First-principles data

When C16 Zr$_{2}$Ni (I4/mcm) (+1% isotropic strain within the (001) plane) is calculated with EAM (force field), the energy relative to the unstrained structure is 1.613 meV atom⁻¹ and the mean biaxial stress (tension positive) is 1.433 GPa.
When NiCuAl (P3m1) is calculated with SevenNet-0 (machine-learned potential), the single-crystal elastic constant C44 is 55.57 GPa, the isotropic Poisson ratio (VRH) is 0.363, the longitudinal wave velocity of the polycrystalline aggregate is 5.214 km s⁻¹, the transverse elastic wave velocity in the polycrystal is 2.417 km s⁻¹ and the Debye temperature Θ$_{D}$ from the average sound velocity is 348.8 K.
We ran MS2 on K2Bi4S7 (C2/c) and found that its average electron effective mass is 0.95 mₑ.
We ran rVV10 on ScSnGeSbSe$_{5}$ (P3m1) (+2% isotropic strain within the (0001) plane) and found that its average electron effective mass is 0.32 mₑ.